Calculated properties

- PbI2 (P6_3/mmc), carriers: holes: PBEsol, with HSE06's band energies ρ_acoustic/ρ_total for holes, to the nearest 5% 5 %, hole density-of-states effective mass (HSE06 bands) 1.11 mₑ
- antifluorite Li2Te (Fm-3m): DFT-HSE06 calculated smallest direct band-gap energy Eg,dir 4.04 eV
- CaMgCu2Ge2 (P4/nmm): phonons alone in r²SCAN, at 300 K electron MFP at 300 K from r²SCAN 7.0 nm
- ThZnGa (P-6m2): DFT-r2SCAN ρ 9.16 g cm⁻³, signed distance to the hull of all other phases (positive above) 11 meV/atom, atomisation energy per atom 3.96 eV per atom, total DOS at the Fermi energy 0.75 per eV per atom